Calculated properties

[r2SCAN+rVV10] amorphous Si3N4 at coverages of 4.3 NH2/nm² and 4.3 NH/nm² after conversion of one N-H* site to N-WF5* by WF6 with release of HF, reaction WF5* + H2 → WHF4* + HF, lateral cell area: 1.16 nm² (remark: one patch of a glass that a learned potential made; the precursor's own reaction is doubtful; the slab has a lower form): dTS(W–H) of the bond formed in the reaction = 1.98 Å, transition-state distance of the cleaved H-H bond = 0.87 Å, W–F separation at the saddle point for the bond that breaks = 1.90 Å, lower limit of the transition-state imaginary frequency = 375 1/cm, zero-point vibrational energy (ZPVE) correction to the transition-state energy vs separated reactants = 0.16 eV
[r2SCAN+rVV10] alpha-cristobalite SiO2 (101) surface, single silanol coverage 4.9 /nm², reaction O-WF5* + SiH4 → O-WHF4* + SiH3F (ligand swap with a co-reactant; following O-H* + WF6 → O-WF5* + HF; the grafted W is bonded to one O of the surface), 1.63 nm² slab cell: d(W–H) at the TS (bond formed) = 1.87 Å, d(Si–F) at the TS (bond formed) = 1.96 Å, transition-state interatomic distance of the H–Si bond broken in the reaction = 1.62 Å, transition-state interatomic distance of the W–F bond broken in the reaction = 2.04 Å, lower bound on the TS imaginary frequency = 193 1/cm